DFT results

Crystal; Space group; System; Theory; Remark; Result; measured
Se2 Te2 Ti1 Zr1; P3m1; Br at the Te position (next to 3 Ti), site fraction 1/8; r²SCAN+D3(BJ); -; density of states within about 0.4 eV of the Fermi energy 0.503 states/eV per atom; -
Ti2CSi MAX phase; -; -; DFT (PBEsol); -; density of states within about 0.4 eV of the Fermi energy 0.365 states/eV per atom; -
Cu5AlP; P4/mmm; -; DFT (PBEsol); -; density of states within about 0.4 eV of the Fermi energy 0.299 states/eV per atom; -
Se1 Sn1 Te1(110) surface; C2/m; d_slab = 7.6 Å; TM; doubtful: it includes the strain energy of another functional's geometry; surface energy γ 0.39 J/m²; -
V2Ti2O7; P-1; (010) surface, 15.0 Å film; DFT (PBEsol); -; surface energy γ 0.96 J/m²; -
pyrite-type RuO2; -; -; DFT-LDA; doubtful: it includes the strain energy of another functional's geometry; formation energy -1.48 eV per atom; RuO2 (P42/mnm): formation enthalpy -72.8 kcal/mol, or -1.05 eV/atom (298 K)
Mg4 Pd5 Sn6; Cm; Pb at the Mg position (site 3 of 4), site fraction 1/12; DFT (PBEsol); -; density of states within about 0.4 eV of the Fermi energy 0.392 states/eV per atom; -
Cr1 Mo1 W1; P3m1; -; HSE06 hybrid DFT; doubtful: it includes the strain energy of another functional's geometry; formation energy 0.37 eV per atom; -